| compound | space group | system | functional | remark | result |
|---|---|---|---|---|---|
| antiperovskite Ni₃ZnC | - | (001)-plane biaxial strain: -0.8% | optB88-vdW | - | D(E) averaged from about 0.2 eV below to about 0.2 eV above E_F 0.948 states/eV per atom; ΔE vs. the undeformed cell 1.655 meV per atom; average in-plane normal stress (+ tensile, − compressive) -3.172 GPa |
| Ge₇C | Amm2, No. 38 | (001)-plane biaxial strain: -0.8% | r2SCAN meta-GGA | - | D(E) averaged from about 0.2 eV below to about 0.2 eV above E_F 0.091 states/eV per atom; ΔE vs. the undeformed cell 1.277 meV per atom; average in-plane normal stress (+ tensile, − compressive) -1.255 GPa |
| IrNi₃ | Pm-3m, No. 221 | - | AM05 | - | D(E) averaged from about 0.2 eV below to about 0.2 eV above E_F 1.762 states/eV per atom |
| VFeRhPt | Pmmm, No. 47 | uniaxially strained by +0.5% along [001] | r2SCAN meta-GGA | doubtful | D(E) averaged from about 0.2 eV below to about 0.2 eV above E_F 0.505 states/eV per atom; average electron speed at the Fermi level 3.930 10⁵ m/s; DOS spin polarization near E_F -75.39 %; maximum site-projected spin moment 3.152 μB; ΔE vs. the undeformed cell 0.244 meV per atom; σ (uniaxial, tension positive) 1.032 GPa |
| 1T-TaSe₂ | - | - | HLE17 | - | D(E) averaged from about 0.2 eV below to about 0.2 eV above E_F 0.623 states/eV per atom; average electron speed at the Fermi level 4.241 10⁵ m/s |
| Ru₂RhNiAl₄ | Pmm2, No. 25 | uniaxially strained by -2% along [100] | r2SCAN+SOC | doubtful: the average over energy may be far from the value at the Fermi level itself, and can even change the other way | D(E) averaged from about 0.2 eV below to about 0.2 eV above E_F 0.210 states/eV per atom |
| Ti6RuTe2 | P-62m | - | WC | - | D(E) averaged from about 0.2 eV below to about 0.2 eV above E_F 1.065 states/eV per atom |
| LaYOs₄ | F-43m, No. 216 | - | PBEsol+SOC | - | D(E) averaged from about 0.2 eV below to about 0.2 eV above E_F 1.016 states/eV per atom |